Task: estimate the r2SCAN ΔSCF on r2SCAN+rVV10 geometries result for a surface Zr atom (bonded to 6 O, and to S of the adsorbate; 1.2 Å below the adsorbate-free surface's top heavy atom) beside reacted BuSH (split into C4H9S (on Zr) and H (on O)) on monoclinic ZrO2(-111) hydroxylated to 4.5 bridged OH groups/nm² (0.75 nm⁻² coverage) (remark: its lab check passed, but had no case like this; other products may be lower; less sure for a transition metal in a compound).
Answer: Zr 3d5/2 core-level shift with respect to the substrate line -0.07 eV, Zr 3d5/2 XPS shift due to initial-state effects, measured from the substrate's own peak 0.01 eV and Zr 3d5/2 final-state shift vs. the substrate line -0.08 eV